wurtzite gallium nitride in P6_3mc, (H_{i} + Sc_{Ga}) complex, charge state +1; r2SCAN (remark: such values missed their lab check, which had only other elements); ΔEB(Ga 2p) relative to the perfect crystal (initial state, mean of 3 atoms 2.2 Å from the defect centre) 0.81 eV; ΔEB(Ga 2p) relative to the perfect crystal (initial state, mean of 3 atoms 4.0 Å from the defect centre) 0.40 eV